Q: What does r2SCAN meta-GGA give for Nb2Se3 (space group C2/m)?
A: The elastic tensor component C46 is -30.3 GPa.

Task: estimate the r2SCAN meta-GGA result for Sr3O2(AsO4) (space group Cmc21).
Answer: elastic tensor component C11 108 GPa, elastic tensor component C12 33.5 GPa, elastic tensor component C13 51.3 GPa, elastic tensor component C22 82.9 GPa, elastic tensor component C23 50.0 GPa and elastic tensor component C33 107 GPa